{"compound": "ordered Hf0.5Zr0.5O2", "space_group": "Pc", "system": "F–Si complex (F_O–Si_Hf), ordered phase of the alloy, minimum-energy defect configuration at each q", "method": "r2SCAN", "remark": "not checked against measurements", "lowest principal value of the elastic dipole (positive if it expands the crystal) (charge -1, Fermi level at the valence band top) [eV]": 1.3, "middle principal value of the elastic dipole (positive if it expands the crystal) (charge -1, Fermi level at the valence band top) [eV]": 12.5, "highest principal value of the elastic dipole (positive if it expands the crystal) (charge -1, Fermi level at the valence band top) [eV]": 15.3}
{"compound": "zincblende silicon carbide", "system": "O–O complex (O_C–O_C), most stable configuration of each charge state", "method": "DD-r2SCAN", "remark": "not checked against measurements", "lowest principal value of the elastic dipole (positive if it expands the crystal) (charge +2, Fermi level at the valence band top) [eV]": -17.6, "middle principal value of the elastic dipole (positive if it expands the crystal) (charge +2, Fermi level at the valence band top) [eV]": -6.0, "highest principal value of the elastic dipole (positive if it expands the crystal) (charge +2, Fermi level at the valence band top) [eV]": 27.7}
{"compound": "alpha-Al2O3", "space_group": "R-3c", "system": "Rh on Al's site, in its lowest form at each charge", "method": "r2SCAN", "remark": "the supercell may bias an open shell's anisotropy; not checked against measurements", "lowest principal value of the elastic dipole (positive if it expands the crystal) (charge -1, Fermi level at the valence band top) [eV]": 8.6, "middle principal value of the elastic dipole (positive if it expands the crystal) (charge -1, Fermi level at the valence band top) [eV]": 16.3, "highest principal value of the elastic dipole (positive if it expands the crystal) (charge -1, Fermi level at the valence band top) [eV]": 21.5}
{"compound": "hafnon (hafnium silicate)", "system": "interstitial B atom, in the lowest-energy configuration along its migration path", "method": "PBEsol", "remark": "a rival form or path lies close; not checked against measurements", "lowest principal value of the elastic dipole (positive if it expands the crystal) (charge -1, Fermi level at the valence band top) [eV]": 7.4, "middle principal value of the elastic dipole (positive if it expands the crystal) (charge -1, Fermi level at the valence band top) [eV]": 17.2, "highest principal value of the elastic dipole (positive if it expands the crystal) (charge -1, Fermi level at the valence band top) [eV]": 29.4}
{"compound": "rutile SnO2", "space_group": "P42/mnm", "system": "Mg on Sn's site, in its lowest form at each charge", "method": "HSE06", "remark": "the supercell may bias an open shell's anisotropy; not checked against measurements", "lowest principal value of the elastic dipole (positive if it expands the crystal) (charge 0) [eV]": -2.9, "middle principal value of the elastic dipole (positive if it expands the crystal) (charge 0) [eV]": 0.8, "highest principal value of the elastic dipole (positive if it expands the crystal) (charge 0) [eV]": 10.3}
{"compound": "wurtzite GaN", "space_group": "P63mc", "system": "Mg on Ga's site next to a vacancy of N, in its lowest form at each charge", "method": "DD-r2SCAN", "remark": "not checked against measurements", "lowest principal value of the elastic dipole (positive if it expands the crystal) (charge +2, Fermi level at the valence band top) [eV]": 10.3, "middle principal value of the elastic dipole (positive if it expands the crystal) (charge +2, Fermi level at the valence band top) [eV]": 17.2, "highest principal value of the elastic dipole (positive if it expands the crystal) (charge +2, Fermi level at the valence band top) [eV]": 19.3}
{"compound": "Cu2O", "space_group": "Pn-3m", "system": "vacancy of Cu next to a vacancy of Cu, in its lowest form at each charge", "method": "HSEsol", "remark": "the supercell may bias an open shell's anisotropy; not checked against measurements", "lowest principal value of the elastic dipole (positive if it expands the crystal) (charge 0) [eV]": -14.6, "middle principal value of the elastic dipole (positive if it expands the crystal) (charge 0) [eV]": -12.8, "highest principal value of the elastic dipole (positive if it expands the crystal) (charge 0) [eV]": -12.2}
{"compound": "alpha-titanium", "space_group": "P63/mmc", "system": "substitutional Pd atom", "method": "RPBE", "remark": "the same calculation in PBEsol missed its lab check", "lowest principal value of the elastic dipole (positive if it expands the crystal) [eV]": -2.6, "middle principal value of the elastic dipole (positive if it expands the crystal) [eV]": -2.6, "highest principal value of the elastic dipole (positive if it expands the crystal) [eV]": -2.2}
{"compound": "zincblende indium phosphide", "space_group": "F-43m", "system": "Ti on the In site, most stable configuration of each charge state", "method": "HSE06", "lowest principal value of the elastic dipole (positive if it expands the crystal) (charge 0) [eV]": -2.7, "middle principal value of the elastic dipole (positive if it expands the crystal) (charge 0) [eV]": -2.7, "highest principal value of the elastic dipole (positive if it expands the crystal) (charge 0) [eV]": -1.6}
{"compound": "monoclinic HfO2", "space_group": "P21/c", "system": "Al on Hf's site next to F on O's site, in its lowest form at each charge", "method": "r2SCAN", "remark": "not checked against measurements", "lowest principal value of the elastic dipole (positive if it expands the crystal) (charge 0) [eV]": -10.7, "middle principal value of the elastic dipole (positive if it expands the crystal) (charge 0) [eV]": -4.8, "highest principal value of the elastic dipole (positive if it expands the crystal) (charge 0) [eV]": 0.9}
{"compound": "monoclinic ZrO2", "space_group": "P21/c", "system": "Pt on Zr's site, in its lowest form at each charge", "method": "HSE06", "remark": "not checked against measurements", "lowest principal value of the elastic dipole (positive if it expands the crystal) (charge 0) [eV]": -10.5, "middle principal value of the elastic dipole (positive if it expands the crystal) (charge 0) [eV]": -1.1, "highest principal value of the elastic dipole (positive if it expands the crystal) (charge 0) [eV]": 4.6}
{"compound": "diamond cubic Si", "space_group": "Fd-3m", "system": "In on Si's site next to interstitial Na, in its lowest form at each charge", "method": "r2SCAN", "lowest principal value of the elastic dipole (positive if it expands the crystal) (charge 0) [eV]": 14.2, "middle principal value of the elastic dipole (positive if it expands the crystal) (charge 0) [eV]": 14.2, "highest principal value of the elastic dipole (positive if it expands the crystal) (charge 0) [eV]": 16.6}
{"compound": "hexagonal La2O3", "space_group": "P-3m1", "system": "interstitial F, in the lowest form on its migration path", "method": "r2SCAN", "remark": "not checked against measurements", "lowest principal value of the elastic dipole (positive if it expands the crystal) (charge -1, Fermi level at the valence band top) [eV]": 0.8, "middle principal value of the elastic dipole (positive if it expands the crystal) (charge -1, Fermi level at the valence band top) [eV]": 6.9, "highest principal value of the elastic dipole (positive if it expands the crystal) (charge -1, Fermi level at the valence band top) [eV]": 6.9}
{"compound": "CuAu-I ordered In0.5Ga0.5As", "system": "C on the As site, ordered phase of the alloy, minimum-energy defect configuration at each q", "method": "r2SCAN", "remark": "not checked against measurements", "lowest principal value of the elastic dipole (positive if it expands the crystal) (charge -1, Fermi level at the valence band top) [eV]": -13.7, "middle principal value of the elastic dipole (positive if it expands the crystal) (charge -1, Fermi level at the valence band top) [eV]": -11.5, "highest principal value of the elastic dipole (positive if it expands the crystal) (charge -1, Fermi level at the valence band top) [eV]": -10.2}
{"compound": "alpha-tungsten", "system": "Zn–vacancy complex (Zn_W–V_W), in the lowest-energy configuration along its migration path", "method": "RPBE", "remark": "the same calculation in PBEsol missed its lab check", "lowest principal value of the elastic dipole (positive if it expands the crystal) [eV]": -14.5, "middle principal value of the elastic dipole (positive if it expands the crystal) [eV]": -10.9, "highest principal value of the elastic dipole (positive if it expands the crystal) [eV]": -10.9}
{"compound": "monoclinic gallium oxide", "system": "N–Ti complex (N_O–Ti_Ga), most stable configuration of each charge state", "method": "r2SCAN", "remark": "not checked against measurements", "lowest principal value of the elastic dipole (positive if it expands the crystal) (charge 0) [eV]": 2.1, "middle principal value of the elastic dipole (positive if it expands the crystal) (charge 0) [eV]": 3.2, "highest principal value of the elastic dipole (positive if it expands the crystal) (charge 0) [eV]": 3.4}
{"compound": "cubic boron arsenide", "system": "As–H complex (As_B–H_i), most stable configuration of each charge state", "method": "r2SCAN", "remark": "not checked against measurements", "lowest principal value of the elastic dipole (positive if it expands the crystal) (charge -1, Fermi level at the valence band top) [eV]": 17.1, "middle principal value of the elastic dipole (positive if it expands the crystal) (charge -1, Fermi level at the valence band top) [eV]": 18.6, "highest principal value of the elastic dipole (positive if it expands the crystal) (charge -1, Fermi level at the valence band top) [eV]": 18.6}
{"compound": "carbon", "space_group": "Fd-3m", "system": "substitutional Zn atom, most stable configuration of each charge state", "method": "r2SCAN", "lowest principal value of the elastic dipole (positive if it expands the crystal) (charge -1, Fermi level at the valence band top) [eV]": 21.1, "middle principal value of the elastic dipole (positive if it expands the crystal) (charge -1, Fermi level at the valence band top) [eV]": 32.8, "highest principal value of the elastic dipole (positive if it expands the crystal) (charge -1, Fermi level at the valence band top) [eV]": 32.8}
{"compound": "beta-silicon nitride", "system": "Al–vacancy complex (Al_Si–V_N), most stable configuration of each charge state", "method": "HSE06", "remark": "not checked against measurements", "lowest principal value of the elastic dipole (positive if it expands the crystal) (charge +2, Fermi level at the valence band top) [eV]": 8.2, "middle principal value of the elastic dipole (positive if it expands the crystal) (charge +2, Fermi level at the valence band top) [eV]": 16.0, "highest principal value of the elastic dipole (positive if it expands the crystal) (charge +2, Fermi level at the valence band top) [eV]": 21.4}
{"compound": "B3 aluminum arsenide", "system": "vacancy–H complex (V_As–H_i), most stable configuration of each charge state", "method": "DD-r2SCAN", "remark": "not checked against measurements", "lowest principal value of the elastic dipole (positive if it expands the crystal) (charge 0) [eV]": -13.4, "middle principal value of the elastic dipole (positive if it expands the crystal) (charge 0) [eV]": -11.4, "highest principal value of the elastic dipole (positive if it expands the crystal) (charge 0) [eV]": 0.3}
{"compound": "anatase TiO2", "space_group": "I41/amd", "system": "Fe on Ti's site, in its lowest form at each charge", "method": "DD-r2SCAN", "remark": "the supercell may bias an open shell's anisotropy; not checked against measurements", "lowest principal value of the elastic dipole (positive if it expands the crystal) (charge -2, Fermi level at the valence band top) [eV]": 2.6, "middle principal value of the elastic dipole (positive if it expands the crystal) (charge -2, Fermi level at the valence band top) [eV]": 11.0, "highest principal value of the elastic dipole (positive if it expands the crystal) (charge -2, Fermi level at the valence band top) [eV]": 11.0}
{"compound": "alpha-quartz silica", "space_group": "P3221", "system": "Cd on the Si site, most stable configuration of each charge state", "method": "HSEsol", "remark": "a doubtful state; depends on the cell's size; not checked against measurements", "lowest principal value of the elastic dipole (positive if it expands the crystal) (charge 0) [eV]": -18.6, "middle principal value of the elastic dipole (positive if it expands the crystal) (charge 0) [eV]": 1.4, "highest principal value of the elastic dipole (positive if it expands the crystal) (charge 0) [eV]": 15.9}
{"compound": "fluorite calcium fluoride", "system": "F–H complex (F_i–H_i), most stable configuration of each charge state", "method": "r2SCAN", "remark": "the supercell may bias an open shell's anisotropy; not checked against measurements", "lowest principal value of the elastic dipole (positive if it expands the crystal) (charge +1, Fermi level at the valence band top) [eV]": 4.6, "middle principal value of the elastic dipole (positive if it expands the crystal) (charge +1, Fermi level at the valence band top) [eV]": 7.3, "highest principal value of the elastic dipole (positive if it expands the crystal) (charge +1, Fermi level at the valence band top) [eV]": 11.0}
{"compound": "argutite (germanium dioxide)", "system": "F–vacancy complex (F_O–V_Ge), most stable configuration of each charge state", "method": "HSE06", "remark": "not checked against measurements", "lowest principal value of the elastic dipole (positive if it expands the crystal) (charge -3, Fermi level at the valence band top) [eV]": 5.7, "middle principal value of the elastic dipole (positive if it expands the crystal) (charge -3, Fermi level at the valence band top) [eV]": 13.8, "highest principal value of the elastic dipole (positive if it expands the crystal) (charge -3, Fermi level at the valence band top) [eV]": 14.1}
{"compound": "zinc-blende GaAs", "space_group": "F-43m", "system": "interstitial O, in its lowest form at each charge", "method": "HSE06", "lowest principal value of the elastic dipole (positive if it expands the crystal) (charge 0) [eV]": 2.6, "middle principal value of the elastic dipole (positive if it expands the crystal) (charge 0) [eV]": 2.7, "highest principal value of the elastic dipole (positive if it expands the crystal) (charge 0) [eV]": 12.9}
{"compound": "wurtzite zinc oxide", "space_group": "P63mc", "system": "vacancy–vacancy complex (V_O–V_Zn), most stable configuration of each charge state", "method": "HSEsol", "remark": "not checked against measurements", "lowest principal value of the elastic dipole (positive if it expands the crystal) (charge +2, Fermi level at the valence band top) [eV]": 11.0, "middle principal value of the elastic dipole (positive if it expands the crystal) (charge +2, Fermi level at the valence band top) [eV]": 15.0, "highest principal value of the elastic dipole (positive if it expands the crystal) (charge +2, Fermi level at the valence band top) [eV]": 15.8}
{"compound": "diamond-cubic germanium", "system": "As–B complex (As_Ge–B_Ge), most stable configuration of each charge state", "method": "HSE06", "lowest principal value of the elastic dipole (positive if it expands the crystal) (charge 0) [eV]": -10.2, "middle principal value of the elastic dipole (positive if it expands the crystal) (charge 0) [eV]": -10.2, "highest principal value of the elastic dipole (positive if it expands the crystal) (charge 0) [eV]": -9.9}